Within HISS, a Ga vacancy near the interface of pseudomorphic Al0.25Ga0.75N on GaN(0001) (6.1 Å into the Al0.25Ga0.75N from interface 2, the N face, (000-1), of GaN against Al0.25Ga0.75N, at a site bonded to 4 N) (remark: one site in one model; the defect moves or rebonds away from this site; includes a wider rearrangement of the stack; not converged with the cell's size; the same calculation in HSE06 missed its lab check) is found to have an effective correlation energy U_eff at charge state +3 of 0.88 eV.
Within HSE06, the O interstitial near the amorphous Al$_2$O$_3$/bixbyite In$_2$O$_3$(001) interface (2.7 Å into the amorphous Al2O3 from interface 2, bonded to 1 Al + 1 In + 1 O at charge +2, bonded to 3 Al at charge -2) (remark: one site in one model; not converged with the cell's size; its depth differs with its charge; this method missed its lab check) is found to have an effective correlation energy U_eff at charge state +1 of -0.58 eV.
Within HSE06, an N vacancy near the interface of Al$_{0.5}$Ga$_{0.5}$N strained in-plane to the GaN(0001) lattice (3.5 Å deep in Al$_{0.5}$Ga$_{0.5}$N, from interface 1 (Ga-polar (0001) GaN against Al$_{0.5}$Ga$_{0.5}$N), coordinated by 2 Al and 2 Ga) (remark: one site in one model; this method missed its lab check) is found to have an effective correlation energy U_eff at charge state +2 of -0.20 eV, an effective correlation energy U_eff at charge state +1 of 2.78 eV and an effective correlation energy U_eff at charge state 0 of 0.27 eV.
an O vacancy near the interface of a-HfO$_2$ on ML WSe$_2$ (layer: amorphous HfO$_2$, distance from interface 1: 2.0 Å, bonded atoms: 3 Hf) was studied in r2SCAN+rVV10 (remark: one site in one model; the defect moves or rebonds away from this site; includes a wider rearrangement of the stack; a lower structure may be missing; the same calculation in HSE06 missed its lab check), where its effective correlation energy U_eff at charge state +1 equals -0.24 eV.
Within r²SCAN, the C_Si substitutional defect near the SiO$_2$-on-4H-SiC polar-face interfaces (model 3) (in 4H-SiC, 1.6 Å from C-face SiO$_2$/4H-SiC(000$\bar{1}$) interface 2, site coordinated by 4 C) (remark: one site in one model; the same calculation in HSE06 missed its lab check) is found to have an effective correlation energy U_eff at charge state +1 of 0.25 eV and an effective correlation energy U_eff at charge state 0 of 3.10 eV.
Within HISS, a near-interface H interstitial at coherently strained In$_{0.5}$Ga$_{0.5}$P on GaAs(001) (5.3 Å into the In$_{0.5}$Ga$_{0.5}$P layer from interface 1, coordination 1 P (q = +1) and 1 Ga (q = -1)) (remark: one site in one model; its depth differs with its charge; the same calculation in HSE06 missed its lab check) is found to have an effective correlation energy U_eff at charge state 0 of -0.78 eV.
Within TASK, O_i point defect near the interface of a-HfO$_2$ on a-InGa$_3$Zn$_2$O$_8$ (d = 2.5 Å from interface 1 (a-HfO$_2$ side), Hf_2O_1 neighbour shell at q = +2, Hf_3Zn_1 at q = -2) (remark: one site in one model; includes a wider rearrangement of the stack; the defect moves or rebonds away from this site; the same calculation in HSE06 missed its lab check) is found to have an effective correlation energy U_eff at charge state -1 of -0.68 eV.
O_i point defect near the interface of a-SiO$_2$ on a-InGaZnO$_4$ (site 5.7 Å into a-InGaZnO$_4$ as measured from interface 1, bonding partners 1 In + 1 O + 1 Zn and 2 Ga + 1 In + 1 Zn in charge states +2 and -2, respectively) was studied in TASK (remark: one site in one model; the defect moves or rebonds away from this site; its depth differs with its charge; the same calculation in HSE06 missed its lab check), where its effective correlation energy U_eff at charge state 0 equals 0.87 eV.